Simulation summary

Crystal, Space group, System, Functional, Remark, Result
cubic Y2O3, Ia-3, "F on O's site next to a vacancy of O, charge 0, spin 1/2, about C1 symmetry, nucleus: O with 4 Y at 2.21 to 2.29 Å, 4.4 Å from the atom with the most spin", DD-PBE0 on HSE06 geometries, "the sign means little, as η is near 1", e²qQ/h for ¹⁷O 1.10 MHz
monoclinic HfO2, P21/c, "Nb on Hf's site next to a vacancy of O, charge -2, spin 1/2, on the O site with 4 Hf at a mean 2.20 Å, about C1 symmetry, nucleus: O with 3 Hf at 2.12 to 2.15 Å and 1 Nb at 2.26 Å, 2.26 Å from the atom with the most spin", r2SCAN on HSE06 geometries, -, e²qQ/h for ¹⁷O -0.71 MHz; spin-up minus spin-down electron count in the atom's Voronoi cell 0.046 electrons
sapphire (alumina), -, "complex formed by Al-site C and Al-site Zr, charge +1, spin 1/2, about C3 symmetry, nucleus: O with 1 C at 1.39 Å and 3 Al at 1.96 to 2.21 Å, 1.39 Å from the atom with the most spin, mean of 3 alike", r2SCAN on HSE06 geometries, this charge is never the stable one, e²qQ/h for ¹⁷O -9.24 MHz; spin-up minus spin-down electron count in the atom's Voronoi cell 0.062 electrons
hafnon (hafnium silicate), -, "complex formed by O-site N and O-site N, charge -1, spin 1/2, about C1 symmetry, nucleus: O with 1 Si at 1.62 Å and 2 Hf at 2.18 to 2.23 Å, 2.85 Å from the atom with the most spin", PBEsol on HSE06 geometries, "this charge is never the stable one; the sign means little, as η is near 1", e²qQ/h for ¹⁷O 2.47 MHz
monoclinic zirconia, -, "Zr-site Fe, charge -2, spin 2, about C1 symmetry, nucleus: O with 2 Zr at 1.96 to 2.07 Å and 1 Fe at 2.09 Å, 2.09 Å from the atom with the most spin", r2SCAN on HSE06 geometries, -, e²qQ/h for ¹⁷O 0.37 MHz; spin-up minus spin-down electron count in the atom's Voronoi cell 0.045 electrons
Si2N2O (disilicon dinitride oxide), "Cmc2_1, #36", "complex formed by Si-site Al and an O-on-N antisite, charge -1, spin 1/2, about C1 symmetry, nucleus: O with 1 Si at 1.59 Å and 1 Al at 1.74 Å, part of the defect, 2.73 Å from the atom with the most spin", r2SCAN on HSE06 geometries, this charge is never the stable one, e²qQ/h for ¹⁷O -3.12 MHz; spin-up minus spin-down electron count in the atom's Voronoi cell 0.000 electrons
β-Ga2O3, C2/m, "Cl on O's site next to Zn on Ga's site, charge +1, spin 1/2, on the Ga site with 4 O at a mean 1.84 Å and the O site with 3 Ga at a mean 1.91 Å, about C1 symmetry, nucleus: O with 3 Ga at 1.88 to 2.08 Å, 2.34 Å from the atom with the most spin", r2SCAN on HSE06 geometries, -, e²qQ/h for ¹⁷O -0.99 MHz; spin-up minus spin-down electron count in the atom's Voronoi cell 0.321 electrons
GaP (gallium phosphide), -, "complex formed by P-site O and a vacancy on the Ga sublattice, charge 0, spin 1, about C3v symmetry, nucleus: O with 3 Ga at 1.99 Å, part of the defect, 4.25 Å from the atom with the most spin", r2SCAN on HSE06 geometries, -, e²qQ/h for ¹⁷O 7.19 MHz; spin-up minus spin-down electron count in the atom's Voronoi cell 0.003 electrons
HfZrO4 (HZO), "Pc, #7", "Hf-site Mn, polar orthorhombic phase, Hf and Zr in alternate (001) planes, charge -2, spin 5/2, about C1 symmetry, nucleus: O with 2 Zr at 1.97 to 2.07 Å and 1 Mn at 2.21 Å, 2.21 Å from the atom with the most spin, mean of 2 alike", DD-PBE0 on HSE06 geometries, "the sign means little, as η is near 1", e²qQ/h for ¹⁷O 1.15 MHz
low quartz (silica), -, "complex formed by Si-site Ge and an interstitial Na atom, charge 0, spin 1/2, about C1 symmetry, nucleus: O with 2 Si at 1.61 Å, 3.63 Å from the atom with the most spin", r2SCAN on HSE06 geometries, this charge is never the stable one, e²qQ/h for ¹⁷O -5.21 MHz; spin-up minus spin-down electron count in the atom's Voronoi cell 0.019 electrons
bixbyite In2O3, Ia-3, "Hf on In's site next to interstitial F, charge +1, spin 1/2, on the In site with 6 O at a mean 2.19 Å, about C1 symmetry, nucleus: O with 4 In at 2.13 to 2.23 Å, 2.62 Å from the atom with the most spin", r2SCAN on HSE06 geometries, "a lower, rearranged state exists", e²qQ/h for ¹⁷O -0.77 MHz; spin-up minus spin-down electron count in the atom's Voronoi cell 0.095 electrons
MgO (magnesium oxide), -, "Mg-site Ge, charge +1, spin 1/2, about Oh symmetry, nucleus: O with 1 Ge at 2.08 Å and 5 Mg at 2.13 to 2.15 Å, 2.08 Å from the atom with the most spin, mean of 6 alike", r2SCAN on HSE06 geometries, this charge is never the stable one, e²qQ/h for ¹⁷O -2.74 MHz; spin-up minus spin-down electron count in the atom's Voronoi cell 0.093 electrons
zircon-type ZrSiO4, -, "complex formed by O-site F and Zr-site La, charge +1, spin 1/2, about C1 symmetry, nucleus: O with 1 Si at 1.60 Å, 1 Zr at 2.14 Å and 1 La at 2.45 Å, 2.43 Å from the atom with the most spin", r2SCAN on HSE06 geometries, the defect's images may have set the spin's place, e²qQ/h for ¹⁷O 3.35 MHz; spin-up minus spin-down electron count in the atom's Voronoi cell 0.096 electrons